DFT results

Compound, Symmetry, System, Method, Volume [Å³ per atom]
InBAlN₃, P2₁, -1.2% uniaxial deformation along [010], DFT (PBEsol), 9.8